Simulation summary

Within TASK, an oxygen vacancy near the a-Al2O3/β-Ga2O3(-201) interface (6.0 Å inside β-phase Ga2O3 from interface #1) (remark: one site in one model; shallow levels aren't counted) is found to have a most stable charge state q with Fermi level at the valence-band maximum of β-Ga2O3 of 2 e and a most stable charge state q with Fermi level at the conduction-band minimum of β-Ga2O3 of 0.00 e.
Within TASK, an oxygen vacancy near the a-SiO2/β-Ga2O3(-201) interface (1.0 Å into the β-Ga2O3 from interface 1, at a site bonded to 3 Ga + 1 Si) (remark: one site in one model; shallow levels aren't counted) is found to have a most stable charge state q with Fermi level at the valence-band maximum of β-Ga2O3 of 2 e and a most stable charge state q with Fermi level at the conduction-band minimum of β-Ga2O3 of 0.00 e.